DFT results

Crystal, System, Theory, Remark, "Outward kinetic energy of escaped chlorine (estimated, 3.972 eV recoil) [eV]"
initially adsorbate-free Al(100) slab with Cl added at an areal density of 0.8 nm⁻², "recoil ejection of Cl from the surface, outermost Cl atom with 2 Cl-Al bonds to the surface, recoil along the outward surface normal, 1.27 nm² cell, 0 K", r²SCAN molecular dynamics, not checked against measurements; the fragment may still share charge with the slab where its flight was stopped, 0.12